Computed values

Crystal	Symmetry	Theory	Remark	Enthalpy of mixing ΔH_mix from the P-42m end members ZnGa2Se2S2 and ZnAl2Se2S2 [meV per atom]
Zn2Al3GaSe4S4	P222	HSE06	doubtful: it includes the strain energy of another functional's geometry	-8.843